First-principles data

formula; symmetry; system; functional; result
Pd₅Pb₂Ge; Pbam, orthorhombic; -; DFT-r2SCAN; bulk modulus 100 GPa
Ti₂ReNi₂Ga; P-3m1, trigonal; -; DFT-r2SCAN; volume 13 Å³ per atom
InSn₂Te₂I; Cmcm, orthorhombic; -; r2SCAN+rVV10; "shear modulus 13 GPa; Young's modulus 33 GPa"
Sc2Ti2C3; C2/m; -; DFT-r2SCAN; formation energy -0.8 eV per atom
ScTi₆Ru₇; R-3, rhombohedral; (14-50) slab; DFT-r2SCAN; work function 4.4 eV
BaO; F-43m, cubic; Cs_Ba defect; r2SCAN, against HSE06's band edges; "dopant acceptor level above the valence-band top 0.90 eV; defect's deepest level, from the nearer band edge 0.90 eV"
Pb₂Ge(SeO₃)₄; P2₁/c, monoclinic; -; G0W0@r2SCAN (with r2SCAN's spin-orbit coupling added); "theoretical least direct gap by G0W0 with spin-orbit coupling 5.40 eV; theoretical excess of the least direct gap over the band gap by G0W0 with spin-orbit coupling 0.15 eV"
GdMg₁₁TiSi₁₁O₃₆; Pm, monoclinic; -; DFT-r2SCAN; "density 4.44 g/cm³; energy above competing phases 266 meV/atom; cohesive energy 5.86 eV/atom"
Sn(SO₄)₂; Pc, monoclinic; -; DFT-HSE06; net magnetic moment 0.0 μB per atom
VSi₂O₆; P-1, triclinic; -; r2SCAN+U; "shear modulus 75 GPa; Young's modulus 187 GPa"
Ni₂Rh₂Ga₃Sn₂; P4/nmm, tetragonal; -; DFT-r2SCAN; net magnetic moment 0.0 μB per atom
SrTiN₂; P4/nmm, tetragonal; -; derived from VASP (r2SCAN), and from the RPA on the lowest face (on RPBE's orbitals, with r2SCAN's relaxation); Griffith toughness by the RPA 0.49 MPa √m